bare (1-102) surface of α-Al$_2$O$_3$, ordered monolayer of the phosphonic acid C18H39O3P (R-PO(OH)2 → RPO3H* + H*, R = octadecyl, H* on a surface anion), 4.11 molecules/nm², 1 per cell by r2SCAN+rVV10 on rev-vdW-DF2 geometries (remark: this kind of calculation missed its lab check; such changes were mostly too negative) -> work function change upon coating (vacuum level shift, no band bending) -1.10 eV
adsorbate-free Ni(111) surface, ordered monolayer of the phosphonic acid C12H27O3P (R-PO(OH)2 → RPO3H* + ½ H2, R = dodecyl), 3.85 molecules/nm², 1 per cell by BEEF-vdW on rev-vdW-DF2 geometries (remark: this kind of calculation missed its lab check; such changes were mostly too negative) -> Φ$_{coated}$ − Φ$_{uncoated}$ -0.98 eV
bare Cu(110), ordered monolayer of the phosphonic acid C4H11O3P (R-PO(OH)2 → RPO3H* + ½ H2, R = butyl), 3.72 molecules per nm², 1 per cell by r2SCAN+rVV10 on rev-vdW-DF2 geometries (remark: this kind of calculation missed its lab check; such changes were mostly too negative; a thicker slab binds a little more weakly) -> Φ$_{coated}$ − Φ$_{uncoated}$ -0.66 eV
bare monoclinic ZrO2(-111), ordered monolayer of the thiol C6HF5S (R-SH → RS* + H*, R = pentafluorophenyl, H* on a surface anion), 2.25 molecules per nm², 1 per cell by BEEF-vdW on rev-vdW-DF2 geometries (remark: this kind of calculation missed its lab check; such changes were mostly too negative) -> work function change upon coating (vacuum level shift, no band bending) 0.34 eV
bare TiO$_2$(110) in the rutile structure, ordered monolayer of the carboxylic acid C13H10O2 (R-COOH → RCOO* + H*, R = biphenyl-4-yl, H* on a surface anion), 5.23 molecules/nm², 2 per cell by BEEF-vdW on rev-vdW-DF2 geometries (remark: this kind of calculation missed its lab check; sensitive to the slab's thickness; such changes were mostly too negative; not every molecule is bonded to the surface; protons moved, so the layer isn't quite the equation's product) -> work function change upon coating (vacuum level shift, no band bending) -2.44 eV